Simulation summary

At the r2SCAN ΔSCF level, a Si–Si defect pair (Si_Ga–Si_Ga) in zinc-blende GaP in #216 (charge 0, atom: P with 2 Si at 2.25 to 2.28 Å and 2 Ga at 2.39 Å, 2.3 Å from the defect) (remark: such values missed their lab check, which had only other elements; one k-point can split like atoms by about 0.3 eV) shows a ΔBE(P 2p) vs. defect-free bulk of 0.28 eV, a P 2p initial-state CLS vs. defect-free bulk of 0.35 eV and a core-hole screening component of the phosphorus 2p XPS chemical shift vs. the defect-free crystal of -0.07 eV. At the r2SCAN ΔSCF level, a Cd–P defect pair (Cd_In–P_In) in zinc-blende InP (charge -1, atom: P with 3 P at 2.21 to 2.26 Å, part of the defect) (remark: such values missed their lab check, which had only other elements; one k-point can split like atoms by about 0.3 eV) shows a ΔBE(P 2p) vs. defect-free bulk of 1.38 eV, a P 2p initial-state CLS vs. defect-free bulk of 1.21 eV and a core-hole screening component of the phosphorus 2p XPS chemical shift vs. the defect-free crystal of 0.17 eV.